DFT-PBEsol gives a (010)-oriented Sc₄BBr₃Cl₂ surface (C2/m, monoclinic) (thickness t = 5.4 Å) a calculated band gap of 0.00 eV.